HSE06+D3(BJ)-ATM predicts that a nanosheet of InS (+3.2% uniaxial strain in its plane, at right angles to a shortest lattice vector, other dimensions held) has an E_vac − E_VBM of 6.86 eV. DFT-PBE predicts that a nanosheet of SnSb2Te4 (+0.75% biaxial strain in its plane) has an E_vac − E_VBM of 4.98 eV. PBE0@PBE gives a nanosheet of Ga3Te2Se (remark: doubtful) an E_vac − E_VBM of 5.92 eV. r²SCAN+D3(BJ) gives a nanosheet of Sb2Te3 (+6% biaxial strain in its plane) an E_vac − E_VBM of 5.42 eV. DFT-r2SCAN gives a nanosheet of HfSnS2Se2 (-1% uniaxial strain in its plane, at right angles to a shortest lattice vector) (remark: doubtful) an E_vac − E_VBM of 6.33 eV. HSE06@PBE gives a sheet of W3S5Se (remark: doubtful) an E_vac − E_VBM of 5.67 eV. DFT-HSE06 predicts that a nanosheet of ZrSnS4 (on the lattice of ZrSnSe4) has an E_vac − E_VBM of 7.34 eV. PBEsol+SOC predicts that a nanosheet of GaAlTe2 (-1.6% biaxial strain in its plane) (remark: doubtful) has an E_vac − E_VBM of 5.02 eV. DFT-HSE06 predicts that a sheet of AsSbSeTe2 has an E_vac − E_VBM of 4.89 eV. RPBE predicts that a nanosheet of HfPtS4 (+0.5% biaxial strain in its plane) has an E_vac − E_VBM of 6.20 eV. SCAN gives a sheet of Hf4SnPtS12 an E_vac − E_VBM of 6.63 eV. rev-vdW-DF2 gives a nanosheet of GeSb2Te4 (remark: doubtful) an E_vac − E_VBM of 4.81 eV.